monoclinic As2Ga3Sb (#8) (uniaxially strained by +1.6% along [001]) was studied in PBE, where its V/N equals 26.2 Å3/atom.